* wurtzite ZnO (P63mc, hexagonal), Li replacing Zn next to Li replacing Zn, charge -1, spin 1/2, about C1 symmetry, nucleus: Zn with 4 O at 1.93 to 1.99 Å, 3.55 Å from the atom with the most spin: hybrid DFT (HSE06) (remark: the isotropic part lacks core polarization) principal ⁶⁷Zn hyperfine value (smallest in size) -1.56 MHz, principal ⁶⁷Zn hyperfine value (middle in size) -1.75 MHz, principal ⁶⁷Zn hyperfine value (largest in size) -1.94 MHz